Simulation summary

crystal  symmetry  functional  theoretical bandgap energy [eV]
Bi₂Fe  #140  DFT-r2SCAN  0.00